Calculated properties

DFT-r2SCAN run on a-InGaZnO₄ obtained at a quenching rate of 270 K ps⁻¹, O atom (bonded to 1 In and 2 Ga; 2.85 Å from the defect) at interstitial H (charge -1; as a hydroxyl; nearest metals Ga at 2.5 Å, Ga at 2.6 Å, Zn at 2.6 Å, Ga at 2.8 Å and Zn at 2.9 Å) (remark: not checked against measurements; a learned potential made the glass; it may ionize in a larger cell; metals trap two of the electrons, and in HSE06 such forms are almost never as stable as charge +1; without the cell's charged background, about 0.2 eV higher per unit of positive charge; with the core hole its sign may differ) finished: initial-state O 1s binding-energy shift (relative to its element's mean in the defect-free film) = 0.13 eV, initial-state O 1s binding-energy shift (relative to the same atom without the defect) = -0.03 eV
DFT-r2SCAN run on amorphous oxide of In and Ga in the atomic ratio 1:1, O atom (bonded to 1 In and 2 Ga; to 2 In and 2 Ga without the defect; 3.22 Å from the defect) at an O vacancy (charge 0; the missing O was bonded to 1 In and 2 Ga; nearest metals Ga at 1.6 Å, In at 2.2 Å, Ga at 3.1 Å, Ga at 3.7 Å and In at 3.8 Å) (remark: not checked against measurements; a learned potential made the glass; with the core hole its sign may differ) finished: initial-state O 1s binding-energy shift (relative to its element's mean in the defect-free film) = -0.14 eV, initial-state O 1s binding-energy shift (relative to the same atom without the defect) = -0.24 eV